Computed values

crystal; space group; case; method; remark; result
β-Ga2O3; C2/m; Cd on Ga's site, on the Ga site with 6 O neighbours at a mean 2.00 Å, net spin 1 μB at charge 0 and 0 μB at charge -1; r²SCAN; -; "mass-weighted displacement ΔQ between charge states 0 and -1 1.48 amu^½ Å; ΔR_max between charge states 0 and -1 0.09 Å"
zinc-blende CdTe; -; Te_i, net spin 0 μB at charge +2 and 1 μB at charge +1; HISS; the same atoms are lower as another defect; "mass-weighted displacement ΔQ between charge states +2 and +1 18.48 amu^½ Å; ΔR_max between charge states +2 and +1 1.10 Å"
monoclinic HfO2; -; S_O-H_i pair, on the O site with 3 Hf neighbours at a mean 2.08 Å, net spin 0 μB at charge +1 and 1 μB at charge 0; HISS; one charge is never the lowest (negative U); "mass-weighted displacement ΔQ between charge states +1 and 0 2.52 amu^½ Å; ΔR_max between charge states +1 and 0 0.20 Å"
a Ga vacancy near the interface of Al2O3 on As-terminated In0.5Ga0.5As(001); -; 2.4 Å into the In0.5Ga0.5As from interface 1, the upper As-terminated (001) face of In0.5Ga0.5As against Al2O3, at a site bonded to 4 As; HSE; "one site in one model; one charge is only metastable; the defect moves or rebonds away from this site; includes a wider rearrangement of the stack; not converged with the cell's size; a lower state of another sort isn't counted; this method missed its lab check; includes rebonding"; mass-weighted displacement ΔQ between charge states +1 and 0 33.9 amu^½ Å
ordered Hf0.5Zr0.5O2; Pc, No. 7; Mg_Hf-H_i pair, net spin 1 μB at charge +2 and 0 μB at charge +1, in a metastable form at charge +1; HISS; -; "mass-weighted displacement ΔQ between charge states +2 and +1 3.13 amu^½ Å; ΔR_max between charge states +2 and +1 0.27 Å"
substitutional N on an O site near the amorphous HfO2/amorphous In3GaZn2O8 interface; -; 0.5 Å into the amorphous In3GaZn2O8 from interface 1, at a site bonded to 1 Ga + 1 Hf + 1 Zn; HSE; "one site in one model; the glass itself may hold the carrier; includes a wider rearrangement of the stack; not converged with the cell's size; this method missed its lab check; includes rebonding"; mass-weighted displacement ΔQ between charge states +5 and 0 41.6 amu^½ Å
diamond cubic Si; -; Au_Si-Sn_Si pair, net spin 1 μB at charge 0 and 0 μB at charge -1; HSE; -; "mass-weighted displacement ΔQ between charge states 0 and -1 2.51 amu^½ Å; ΔR_max between charge states 0 and -1 0.13 Å"
wurtzite GaN; -; In_Ga-V_Ga pair, net spin 1 μB at charge -2 and 0 μB at charge -3; HISS; -; "mass-weighted displacement ΔQ between charge states -2 and -3 1.72 amu^½ Å; ΔR_max between charge states -2 and -3 0.09 Å"
hexagonal La2O3; P-3m1, No. 164; Ge_La, net spin 1 μB at charge 0 and 0 μB at charge -1, in a metastable form at charge -1; HSE; one charge is never the lowest (negative U); "mass-weighted displacement ΔQ between charge states 0 and -1 4.85 amu^½ Å; ΔR_max between charge states 0 and -1 0.61 Å"
zinc-blende GaAs; F-43m, No. 216; Ga_As, net spin 3 μB at charge +1 and 2 μB at charge 0; r²SCAN; "the spin is unsure; one charge would lose its carrier to a band"; "mass-weighted displacement ΔQ between charge states +1 and 0 2.32 amu^½ Å; ΔR_max between charge states +1 and 0 0.10 Å"
wurtzite AlN; -; P_Al, net spin 1 μB at charge -1 and 0 μB at charge -2; r²SCAN; one charge is never the lowest (negative U); "mass-weighted displacement ΔQ between charge states -1 and -2 1.51 amu^½ Å; ΔR_max between charge states -1 and -2 0.21 Å"
alpha-Al2O3; R-3c, No. 167; Pb_Al, net spin 0 μB at charge +1 and 1 μB at charge 0; DD-r²SCAN; -; "mass-weighted displacement ΔQ between charge states +1 and 0 2.91 amu^½ Å; ΔR_max between charge states +1 and 0 0.17 Å"
4H-SiC; P63mc; Zn on Si's site, on the hexagonal site of Si, net spin 1 μB at charge -1 and 0 μB at charge -2; HISS; -; "mass-weighted displacement ΔQ between charge states -1 and -2 1.24 amu^½ Å; ΔR_max between charge states -1 and -2 0.12 Å"
hydrogen interstitial (H_i) in the vicinity of the monolayer MoS2/a-Al2O3 interface; -; 1.0 Å into the amorphous Al2O3 from interface 1, bonded to 1 O at charge +1, bonded to 1 S at charge -1; HSE06+D3(BJ); "one site in one model; one charge is only metastable; not converged with the cell's size; its depth differs with its charge; this method missed its lab check; includes rebonding"; mass-weighted displacement ΔQ between charge states +1 and -1 9.5 amu^½ Å
B4 ZnO; -; Sn_Zn-H_i pair, net spin 0 μB at charge +3 and 1 μB at charge +2, in a metastable form at charge +3; r²SCAN; "one charge is never the lowest (negative U); the pair isn't bound at some charges"; "mass-weighted displacement ΔQ between charge states +3 and +2 6.52 amu^½ Å; ΔR_max between charge states +3 and +2 1.39 Å"
an O vacancy near the interface of amorphous SiO2 on monolayer MoS2; -; 3.2 Å into the amorphous SiO2 from interface 2, at a site bonded to 2 Si; HSE06+D3(BJ); "one site in one model; one charge is only metastable; not converged with the cell's size; this method missed its lab check; includes rebonding"; mass-weighted displacement ΔQ between charge states +2 and +1 16.4 amu^½ Å
monoclinic ZrO2; -; C_O, on the O site with 3 Zr neighbours at a mean 2.09 Å, net spin 1 μB at charge +3 and 2 μB at charge +2; r²SCAN; "it has rearranged away from the named sites; one charge is never the lowest (negative U); the spin is unsure"; "mass-weighted displacement ΔQ between charge states +3 and +2 5.82 amu^½ Å; ΔR_max between charge states +3 and +2 1.00 Å"
CaF2; Fm-3m, No. 225; Na_Ca, net spin 1 μB at charge 0 and 0 μB at charge -1; DD-r²SCAN; -; "mass-weighted displacement ΔQ between charge states 0 and -1 4.33 amu^½ Å; ΔR_max between charge states 0 and -1 0.49 Å"
bixbyite yttria; -; substitutional Mn impurity at the Y site, on Y bonded to 6 O at 2.28 Å on average, magnetization 4 μB per cell at charge 0 and 5 μB per cell at charge -1; DD-r²SCAN; -; "mass-weighted displacement ΔQ between charge states 0 and -1 3.06 amu^½ Å; ΔR_max between charge states 0 and -1 0.30 Å"
alpha-quartz SiO2; P3221, No. 154; C_O-P_Si pair, net spin 1 μB at charge 0 and 0 μB at charge -1; DD-r²SCAN; -; "mass-weighted displacement ΔQ between charge states 0 and -1 1.83 amu^½ Å; ΔR_max between charge states 0 and -1 0.17 Å"
C; Fd-3m, No. 227; Na_C, net spin 2 μB at charge +1 and 3 μB at charge 0, in a metastable form at charge +1; DD-r²SCAN; may be a broken-symmetry spin state; "mass-weighted displacement ΔQ between charge states +1 and 0 0.26 amu^½ Å; ΔR_max between charge states +1 and 0 0.03 Å"
Al vacancy in the near-interface region of SiO2 on polar-face Al0.25Ga0.75N; -; 3.1 Å into the Al0.25Ga0.75N from interface 1, the metal face, (0001), of Al0.25Ga0.75N against SiO2, at a site bonded to 4 N; HSE; "one site in one model; the defect moves or rebonds away from this site; not converged with the cell's size; this method missed its lab check; includes rebonding"; mass-weighted displacement ΔQ between charge states +3 and 0 12.6 amu^½ Å
rhombohedral LaAlO3; -; Cr_Al, net spin 2 μB at charge +1 and 3 μB at charge 0; DD-r²SCAN; -; "mass-weighted displacement ΔQ between charge states +1 and 0 1.57 amu^½ Å; ΔR_max between charge states +1 and 0 0.09 Å"
O_i near the a-Al2O3/a-In3GaZn2O8 interface; -; 2.6 Å into the amorphous In3GaZn2O8 from interface 2, bonded to 1 O + 1 Zn at charge +1, bonded to 1 Ga + 1 In + 1 Zn at charge -2; HSE; "one site in one model; the glass itself may hold the carrier; its depth differs with its charge; this method missed its lab check; includes rebonding"; mass-weighted displacement ΔQ between charge states 0 and -2 14.4 amu^½ Å